First-principles data

When hexagonal Ru(10-10) on cubic MgSe(100) is calculated with r²SCAN+rVV10 with HSE06 band edges (remark: this method failed a lab check: a barrier's change between two metals on one substrate), the electron injection barrier is 0.0763 eV and the hole injection barrier is 2.46 eV.
We ran r²SCAN+rVV10 with HSE06 band edges on orthorhombic K2Se3(110)/rhombohedral RbHoSe2(0001) (remark: 4f levels left out) and found that its VBM of K2Se3 relative to RbHoSe2 is -0.709 eV and its CBM of K2Se3 relative to RbHoSe2 is -1.79 eV.
We ran r²SCAN+rVV10 with HSE06 band edges on Pnma CaZrO3(001) on Cmc21 Sr2Nb2O7(010) and found that its VBM of CaZrO3 relative to Sr2Nb2O7 is 0.504 eV and its CBM of CaZrO3 relative to Sr2Nb2O7 is 2.08 eV.
When tetragonal Cu2CdSnS4(001)/cubic PbTiO3(100) is calculated with r²SCAN+rVV10 with HSE06 band edges, the VBM of Cu2CdSnS4 relative to PbTiO3 is 0.664 eV and the CBM of Cu2CdSnS4 relative to PbTiO3 is -0.973 eV.
When P3121 AlPO4(0001) on P3121 GaPO4(0001) is calculated with r²SCAN+rVV10, the shortest interatomic distance across the interface is 1.74 Å and the dipole-induced potential shift at the interface is 0.254 eV.
When Sb(0001) on Ta2O5(100) (B-type pentoxide structure) is calculated with r²SCAN+rVV10, the interface spacing is 2.90 Å.
When the hexagonal PdTe(0001)/orthorhombic Ag2BaSnSe4(010) interface is calculated with r²SCAN+rVV10 (remark: this method failed a lab check: work of separation), the interface separation energy is 1.21 J m-2.
We ran r²SCAN+rVV10 on Im-3m Nb(110) on I4/mmm TiAl3(112) and found that its interface separation energy is 3.78 J m-2, its shortest interatomic distance across the interface is 2.58 Å and its work function of Nb minus that of TiAl3 is 0.513 eV.